DFT results

Crystal; Symmetry; System; Theory; Remark; Result
Pt3Cu2; R-3m, #166; -; PBEsol; -; "DOS within ~0.2 eV of E_F 0.823 states/eV per atom; Hill shear modulus 86.23 GPa; isotropic Young's modulus in the Voigt–Reuss–Hill (VRH) scheme 231.1 GPa; elastic constant C11 412.5 GPa; elastic constant C12 178.3 GPa; elastic constant C13 158.2 GPa"
Ag5Al; -; (10-10) film, about 9 Å thick ({11-20} on the underlying hexagonal axes), with Cu for the outermost Ag; r²SCAN; doubtful; DOS within ~0.2 eV of E_F 0.332 states/eV per atom
LaAg2Zn2 (100); I4/mmm, #139; 4.3 Å film; HSE06; -; DOS within ~0.2 eV of E_F 0.701 states/eV per atom
YbPdZn (001); Pnma, #62; 15.6 Å film; HSE06; -; DOS within ~0.2 eV of E_F 0.374 states/eV per atom